Simulation summary

crystal; system; theory; remark; result
Si(110) surface with each topmost Si atom bonded to one H atom; "etch step (*Si)(*SiH)SiCl2 + HCl(g) → (*Si)SiCl3 + *SiH2 (HCl breaking the Si-Si chain bond; once the site has reacted with 1 HCl), simulation box with 1.25 nm² in-plane area"; r²SCAN+rVV10; -; "Si-Cl distance at the transition state (a bond that the reaction forms) 2.71 Å; Si-H distance at the transition state (a bond that the reaction forms) 1.71 Å; chlorine–hydrogen separation in the transition state for the bond that breaks 1.77 Å; scissile Si–Si bond length in the transition-state geometry 2.73 Å; lower bound on the magnitude of the TS imaginary frequency 661 cm^-1"
hydroxylated α-quartz SiO₂(0001) with 9.7 geminal silanols per nm²; "etch step (*O)SiF3 + HCl(g) → *OH + SiClF3(g) (HCl breaking the last Si-O back bond; once the site has reacted with 1 HF), periodic surface cell, 1.44 nm² in area"; r²SCAN+rVV10; -; "interatomic Si-Cl distance in the activated complex (bond made by the reaction) 2.51 Å; interatomic O-H distance in the activated complex (bond made by the reaction) 1.02 Å; interatomic Cl-H distance in the activated complex (bond cleaved by the reaction) 1.91 Å; interatomic Si-O distance in the activated complex (bond cleaved by the reaction) 1.76 Å; minimum possible magnitude of the TS imaginary frequency 148 cm^-1"
β-Si₃N₄(0001) with 6.0 Si-H/nm² and 6.0 NH/nm²; reaction Si-H* + HfCl4 → Si-Cl* + HfHCl3, 1.50 nm² of surface per supercell; r²SCAN+rVV10; -; "Si–Cl separation at the saddle point for the bond that forms 2.53 Å; Hf–H separation at the saddle point for the bond that forms 1.96 Å; Si–H separation at the saddle point for the bond that breaks 1.62 Å; Hf–Cl separation at the saddle point for the bond that breaks 2.61 Å; TS imaginary frequency (lower bound) 105 cm^-1; zero-point correction to the TS energy referenced to the separated reactants 0.03 eV"
Si₀.₅Ge₀.₅(100) surface with OH on the Si atom and H on the Ge atom of every dimer, on alternating sides of the dimer row; etch step (*Ge)2(*GeH)Si(OH) + HCl(g) → (*Ge)2(*GeH)SiCl + H2O(g) (HCl replacing OH), 1.22 nm² slab cell, reaction at the Si with starting bonds of 1.66 Å to O and 2.39, 2.39 and 2.46 Å to Ge, of which the 1.66 Å one is cleaved; r²SCAN+rVV10; one random arrangement of the alloy; "Si-Cl distance at the transition state (a bond that the reaction forms) 2.52 Å; O-H distance at the transition state (a bond that the reaction forms) 0.99 Å; chlorine–hydrogen separation in the transition state for the bond that breaks 2.09 Å; silicon–oxygen separation in the transition state for the bond that breaks 1.93 Å"